Simulation summary

r²SCAN gives an In atom (bonded to 5 O; 3.87 Å from the defect) at an O vacancy (charge 0; the missing O was bonded to 3 In; nearest metals In at 1.8 Å, In at 2.3 Å, In at 2.3 Å, Ga at 3.6 Å and Zn at 3.6 Å) in low-density a-InGaZnO4 (ρ = 5.53 g/cm³) (remark: such values missed their lab check, which had only other elements; a learned potential made the glass) a ¹¹⁵In nuclear quadrupole coupling constant (C_Q) of -174 MHz and a η_Q of 0.67.
LAK on r2SCAN geometries gives an In atom (bonded to 5 O at 2.09 to 2.19 Å) in amorphous indium gallium zinc oxide with an atomic ratio of In:Ga:Zn = 3:1:2 (defect-free quenched configuration #7) (remark: such values missed their lab check, which had only other elements; a learned potential made the glass) a ¹¹⁵In nuclear quadrupole coupling constant (C_Q) of -170 MHz.
r²SCAN predicts that an In atom (bonded to 5 O; 3.92 Å from the defect) at an O vacancy holding one H (charge +1; as H on metal; the missing O was bonded to 1 In and 2 Ga; nearest metals Ga at 1.7 Å, In at 2.2 Å, Ga at 2.4 Å, Ga at 2.7 Å and Ga at 3.5 Å) in amorphous indium gallium oxide with an atomic In:Ga ratio of 3:1 (remark: such values missed their lab check, which had only other elements; a learned potential made the glass) has a ¹¹⁵In nuclear quadrupole coupling constant (C_Q) of 257 MHz and a η_Q of 0.39.